[optB88-vdW//rev-vdW-DF2] reaction Co(Me-amd)2* → Co(CH3NC(CH3)NCH2)(Me-amd)* + H* on Co/Si-terminated CoSi(100) precovered with 10.2 H per nm², 1.56 nm² cell, Me-amd: N,N'-dimethylacetamidinate (remark: the same calculation in rev-vdW-DF2 missed its lab check on clean surfaces' barriers; the barrier may be far too high, as the path may not begin at the reactant's lowest pose): E_TS − E_IS, with the adsorbed reactant as initial state = 2.13 eV
[RPBE//rev-vdW-DF2] SiBrCH3(a) → SiCH3(a) + Br(a) on the Mo(110) facet (remark: the saddle is mainly another motion than the bond's breaking): E_TS − E_IS, with the adsorbed reactant as initial state = 0.03 eV
[rev-vdW-DF2] H2* → 2 H* on Al-terminated RuAl(100) with 14.9 Al atoms per nm² preadsorbed, supercell area of 1.07 nm² (remark: this method missed its lab check on clean surfaces' barriers; the layer is metastable): E_TS − E_IS, with the adsorbed reactant as initial state = 0.64 eV, reverse E_a relative to isolated adsorbed products = 0.90 eV, transition-state energy referenced to the vapor-phase reactant = 0.58 eV, ΔE_a,app (covered − clean), with gas-phase reference states = -0.22 eV
[rev-vdW-DF2] the reaction Cu(hfac)(vtms)* → Cu(vtms)* + hfac* on Al-terminated θ-CuAl2(001) precovered with 1.6 CH3CH(CH2)CH3 per nm², 1.83 nm² cell, hfac: hexafluoroacetylacetonate, vtms: vinyltrimethylsilane, SiC5H12 (remark: this method missed its lab check on clean surfaces' barriers; the layer has a lower arrangement that the search missed): E_TS − E_IS, with the adsorbed reactant as initial state = 0.24 eV, transition-state energy referenced to the vapor-phase reactant = -3.37 eV
[optB88-vdW//rev-vdW-DF2] dissociation step *cyclo[CH(SiCl3)CHCHCHCH] → *C5H5 + *SiCl3 on HfSi(210) (Si-terminated, axes b < c < a) (remark: the same calculation in rev-vdW-DF2 missed its lab check): E_TS − E_IS, with the adsorbed reactant as initial state = 0.47 eV, transition-state energy referenced to the vapor-phase reactant = -0.79 eV
[RPBE//rev-vdW-DF2] the reaction Ti(CH3)2Cp2* → Ti(CH3)2(Cp)* + (Cp)* on Si-terminated C54-TiSi2(111) precovered with 2.8 (Cp) per nm², 1.82 nm² cell (remark: the reactant is unbound in this method, so this means little): E_TS − E_IS, with the adsorbed reactant as initial state = 2.79 eV
[optB88-vdW//rev-vdW-DF2] the reaction HI* → H* + I* on Al-terminated Ni2Al3(10-11) (remark: the same calculation in rev-vdW-DF2 missed its lab check; the saddle is mainly another motion than the bond's breaking): E_TS − E_IS, with the adsorbed reactant as initial state = 0.02 eV, transition-state energy referenced to the vapor-phase reactant = -0.44 eV
[optB88-vdW//rev-vdW-DF2] reaction Ti(CH3)Cl3* → Ti(CH3)Cl2* + Cl* on Al-terminated γ-TiAl(110) precovered with 17.5 Al per nm², supercell area of 1.37 nm² (remark: the same calculation in rev-vdW-DF2 missed its lab check on clean surfaces' barriers; DFT didn't follow the whole path): E_TS − E_IS, with the adsorbed reactant as initial state = 0.12 eV, transition-state energy referenced to the vapor-phase reactant = -0.45 eV
[optB88-vdW//rev-vdW-DF2] the reaction N2H4* → NH2NH* + H* on Rh(211) precovered with 2.8 CH2CHCH2 per nm², 1.07 nm² cell (remark: the same calculation in rev-vdW-DF2 missed its lab check on clean surfaces' barriers): E_TS − E_IS, with the adsorbed reactant as initial state = 0.75 eV, ΔE_a,app (covered − clean), with gas-phase reference states = 0.45 eV
[RPBE//rev-vdW-DF2] surface reaction Ta(CH3)3Cl2(a) → Ta(CH3)2Cl2(a) + CH3(a) on Si-terminated TaSi2(10-12) with H preadsorbed at 13.8 atoms nm⁻², supercell area of 1.53 nm² (remark: the surface itself rearranges; the reactant is unbound in this method, so this means little): E_TS − E_IS, with the adsorbed reactant as initial state = 1.36 eV
[rev-vdW-DF2] CHCNH* → CHCN* + H* on Co/Si-terminated CoSi2(110) (remark: this method missed its lab check): E_TS − E_IS, with the adsorbed reactant as initial state = 0.92 eV
[optB88-vdW//rev-vdW-DF2] reaction HI* → H* + I* on Ru(0001) precovered with 1.9 (MeCp) per nm², supercell area of 1.59 nm² (remark: the same calculation in rev-vdW-DF2 missed its lab check on clean surfaces' barriers): E_TS − E_IS, with the adsorbed reactant as initial state = 0.21 eV, reverse E_a relative to isolated adsorbed products = 2.56 eV
[rev-vdW-DF2] Al(CH3)I* → Al(CH3)* + I* on Al/Cu-terminated η2-CuAl(001) (axes b < c < a) (remark: this method missed its lab check; the saddle has no imaginary mode on a rigid slab): E_TS − E_IS, with the adsorbed reactant as initial state = 0.22 eV
[optB88-vdW//rev-vdW-DF2] reaction SiH3CH3* → CH3* + SiH3* on Si-terminated MnP-type RhSi(011) (axes b < a < c) precovered with 4.4 CH2CHCH2 per nm², supercell area of 1.58 nm² (remark: the same calculation in rev-vdW-DF2 missed its lab check on clean surfaces' barriers; the barrier may be too high, as the path starts above the reactants' lowest state; the layer rearranges into a higher form than its reference, and a lower one may exist): E_TS − E_IS, with the adsorbed reactant as initial state = 4.54 eV, transition-state energy referenced to the vapor-phase reactant = 4.13 eV
[RPBE//rev-vdW-DF2] splitting of Ir(CH2CHCH2)3* into Ir(CH2CHCH2)2* and CH2CHCH2* on the (211) face of iridium with preadsorbed hydrogen at 5.5 × 10¹⁴ cm⁻², supercell area of 1.82 nm²: E_TS − E_IS, with the adsorbed reactant as initial state = 0.16 eV, ΔE_a,app (covered − clean), with gas-phase reference states = 2.20 eV
[optB88-vdW//rev-vdW-DF2] the reaction Mo((CH3)3CN)2(N(CH3)2)2* → Mo((CH3)3CN)2(N(CH3)2)* + N(CH3)2* on Si-terminated tetragonal MoSi2(112) precovered with 4.8 H per nm², 1.65 nm² cell (remark: the same calculation in rev-vdW-DF2 missed its lab check on clean surfaces' barriers): E_TS − E_IS, with the adsorbed reactant as initial state = 0.30 eV, transition-state energy referenced to the vapor-phase reactant = -2.68 eV, ΔE_a,app (covered − clean), with gas-phase reference states = 0.27 eV
[r²SCAN+rVV10//rev-vdW-DF2] scission of surface-bound CH3C(O)2CHC(CH3)O into surface-bound CH3C(CH)O and CH3C(O)O on Pt(111) (remark: the same calculation in rev-vdW-DF2 missed its lab check): E_TS − E_IS, with the adsorbed reactant as initial state = 0.16 eV
[optB88-vdW//rev-vdW-DF2] reaction Ru(PF3)2* → Ru(PF3)* + PF3* on Ru/Si-terminated CsCl-type RuSi(110) precovered with 6.2 P per nm², supercell area of 0.97 nm² (remark: the same calculation in rev-vdW-DF2 missed its lab check on clean surfaces' barriers; the surface itself rearranges; the layer rearranges into a higher form than its reference, and a lower one may exist): E_TS − E_IS, with the adsorbed reactant as initial state = 1.16 eV, reverse E_a relative to isolated adsorbed products = 0.90 eV
[RPBE//rev-vdW-DF2] Al(N(CH3)2)F_ads → AlF_ads + N(CH3)2_ads on Al-terminated D023-ZrAl3(110): E_TS − E_IS, with the adsorbed reactant as initial state = 0.78 eV
[r²SCAN+rVV10//rev-vdW-DF2] reaction AlI* → Al* + I* on Al/Rh-terminated RhAl(110) precovered with 8.9 O per nm², supercell area of 1.01 nm² (remark: the same calculation in rev-vdW-DF2 missed its lab check on clean surfaces' barriers; the surface itself rearranges; may include a further rebuilding of the surface): E_TS − E_IS, with the adsorbed reactant as initial state = 0.89 eV, reverse E_a relative to isolated adsorbed products = 1.03 eV, ΔE_a,app (covered − clean), with gas-phase reference states = -0.59 eV
[optB88-vdW//rev-vdW-DF2] dissociation of adsorbed SiClI into SiI* and Cl* on Si-terminated Mo5Si3(110) (remark: the same calculation in rev-vdW-DF2 missed its lab check): E_TS − E_IS, with the adsorbed reactant as initial state = 0.77 eV
[optB88-vdW//rev-vdW-DF2] reaction Al(CH3)* → Al* + CH3* on Al/Ni-terminated NiAl(110) precovered with 5.3 Al(CH3) per nm², supercell area of 0.94 nm² (remark: the same calculation in rev-vdW-DF2 missed its lab check on clean surfaces' barriers): E_TS − E_IS, with the adsorbed reactant as initial state = 1.71 eV, reverse E_a relative to isolated adsorbed products = 0.42 eV, ΔE_a,app (covered − clean), with gas-phase reference states = 0.17 eV
[optB88-vdW//rev-vdW-DF2] the reaction HfCp2(NH)Cl* → Hf(HCl)Cp2N* on Hf/N-terminated HfN(100) (remark: the same calculation in rev-vdW-DF2 missed its lab check; the barrier may be far too high, as the path may not begin at the reactant's lowest pose; the path's real top is probably higher; probably too high; only an estimate, as no saddle converged; a reactant or product has no intact minimum): E_TS − E_IS, with the adsorbed reactant as initial state = 3.78 eV
[r²SCAN+rVV10//rev-vdW-DF2] SiH2N(CH3)2* → SiHN(CH3)2* + H* on Si/Ti-terminated Ti5Si3(0001) (remark: the same calculation in rev-vdW-DF2 missed its lab check; run without spin, with rev-vdW-DF2's change with spin added; the program warned about an electronic state): E_TS − E_IS, with the adsorbed reactant as initial state = 0.53 eV
[rev-vdW-DF2] reaction Si2H6* → 2 SiH3* on Ni/Si-terminated NiSi(111) precovered with 0.6 iPr-dad per nm², 1.54 nm² cell, iPr-dad: 1,4-diisopropyl-1,4-diazabutadiene (remark: this method missed its lab check on clean surfaces' barriers; an adsorbed state may be short-lived): E_TS − E_IS, with the adsorbed reactant as initial state = 0.47 eV
[rev-vdW-DF2] elementary step AlH(CH3)2* → AlH(CH3)* + CH3* over the Al termination of Al3Ti(110) covered by an additional 17.1 Al atoms per nm², supercell area of 1.4 nm² (remark: this method missed its lab check on clean surfaces' barriers; the barrier may be too high, as the path starts above the reactants' lowest state): E_TS − E_IS, with the adsorbed reactant as initial state = 0.38 eV, reverse E_a relative to isolated adsorbed products = 0.21 eV, transition-state energy referenced to the vapor-phase reactant = -0.81 eV
[r²SCAN+rVV10//rev-vdW-DF2] decomposition of adsorbed SiH3CH3 to adsorbed SiH2CH3 and adsorbed H on silicon-terminated NbSi2(10-12) with 13.7 preadsorbed silicon atoms per square nanometer, supercell area of 1.53 nm² (remark: the same calculation in rev-vdW-DF2 missed its lab check on clean surfaces' barriers; the layer has a lower arrangement that the search missed): E_TS − E_IS, with the adsorbed reactant as initial state = 0.60 eV, reverse E_a relative to isolated adsorbed products = 1.64 eV, transition-state energy referenced to the vapor-phase reactant = 0.24 eV